BeZnTe2 in P-4m2, +1.5% biaxial strain in the (001) plane by DFT (PBEsol) => lowest optical phonon at the zone centre (negative if imaginary) 72.08 cm⁻¹, mean electronic relative permittivity 8.231, long-wavelength refractive index (mean over directions) 2.869
AlB2N3 in P-6m2 by rVV10 (remark: doubtful: the gap is so narrow that the bands may be crossed or inverted) => theoretical band gap 0.09 eV
Zr2Sn in P63/mmc by r2SCAN meta-GGA => density 7.546 g/cm³, mean distance to the nearest neighbour 2.944 Å, lattice constant a 5.059 Å, lattice constant c 5.979 Å, mean distance from the Zr site to its first shell of neighbours 3.191 Å
NiZrO3 in R-3 by r2SCAN meta-GGA (remark: doubtful) => mean electron effective mass 2.63 electron masses
Ni7CoIn4 in P-6m2 by DFT (PBEsol) => net magnetic moment 0.06 μB per atom
W6Ru7 in R-3m by DFT (PBEsol) => density 15.73 g/cm³, mean distance to the nearest neighbour 2.543 Å, lattice constant a 5.006 Å, lattice constant c 26.41 Å, mean distance from the Ru site to its first shell of neighbours 2.684 Å
Ni2AgAl4 in R-3m by r²SCAN+rVV10 => formation energy -0.23 eV per atom
wurtzite GaP in P63mc, +3.38% shear strain between [1-100] and [11-20] by SCAN => hole mass (harmonic mean over directions) 0.276 m_e, energy relative to the unstrained cell 4.095 meV/atom, shear stress 1.927 GPa [experiment: unstrained GaP (F-43m): hole mass 0.67 m_e (300 K)]
Mn3Ru3Pt2Ni2 in P4mm by PBEsol+DMFT (remark: not the ground state) => largest lasting moment of a d shell in the paramagnet 3.520 μB, largest instantaneous moment of a d shell 3.683 μB
HfSnMgN in Cmcm, on the lattice of HfSnZnN by rVV10 => density of states within about 0.2 eV of the Fermi level 0.293 states/eV per atom
NaBaLaBr6 in P3, +1% biaxial strain in the (0001) plane by r2SCAN meta-GGA (remark: doubtful) => hole mass (harmonic mean over directions) 0.941 m_e
Ba2SiO2S2 in P21/m by r2SCAN meta-GGA => volume 22.1 Å³ per atom